Simulation summary

Task: estimate the r²SCAN+rVV10 result for Tl2CeBr2Cl4 (C2/m).
Answer: valence-band separation Ev1 − Ev2 0.16 eV

Q: What does r²SCAN+rVV10 give for C6H6AgLiN4 (P21/c, #14)?
A: The valence-band separation Ev1 − Ev2 is 0.00 eV.